TiAl3N4 [I4/mmm], (100) surface plane, 6.2 Å slab by r2SCAN => work function 1.96 eV
Cs4RuO4 [I4/m], (100) surface plane, 8.5 Å slab by r2SCAN+D3(BJ) (remark: not the ground state) => largest spin moment on one atom 1.103 μB
Ti8GaC4 [C2/m], Sc dopant on a Ti site (site 2 of 2), 1 of 16 replaced by HSE06 (remark: doubtful: it includes the strain energy of another functional's geometry) => substitution energy 0.36 eV
chalcopyrite CuGaS2 [I-42d] by r2SCAN => density 4.407 g/cm³, mean distance to the nearest neighbour 2.294 Å, lattice constant a 5.320 Å, lattice constant c 10.51 Å, mean distance from S to its 4 nearest neighbours 2.294 Å [experiment: density 4.29 g/cm³ (chalcopyrite), a = 5.349, c = 10.47 Å (chalcopyrite)]
Rb3BAs2 [C2/c] by HSE06 => calculated band gap 1.97 eV
VTaC2, (100) film, ~13 Å thick, outermost V replaced by Cr by r2SCAN (remark: doubtful) => work function 4.12 eV
wadsleyite (Mg2SiO4), Ag dopant on a Si site, 1 of 8 replaced by r2SCAN+rVV10 => substitution energy 12.09 eV
ScFeC2 [P4/nmm] by PBEsol+DMFT => largest lasting moment of a d shell in the paramagnet 0.522 μB, largest instantaneous moment of a d shell 1.790 μB
Sr2PdAuIn4 [Amm2], (010) surface plane, 6.8 Å slab by r2SCAN => calculated band gap 0.00 eV
La3Y2ScTe6 [C2/m] by r2SCAN => lattice constant a 19.47 Å, lattice constant b 4.411 Å, lattice constant c 8.958 Å
MgHg2STe2 [P1] by HSE06 => lattice constant a 4.476 Å, lattice constant b 6.253 Å, lattice constant c 7.709 Å, density 6.318 g/cm³, mean distance to the nearest neighbour 2.612 Å, mean distance from Te to its 4 nearest neighbours 2.812 Å
Cs2MnCl4 [C2/m] by rSCAN => largest spin moment on one atom 4.405 μB [experiment: Cs2MnCl4 (α (low-temperature, K2NiF4 type), I4/mmm): ordered moment 4.9 μB (for Mn, 4.2 K, neutron diffraction)]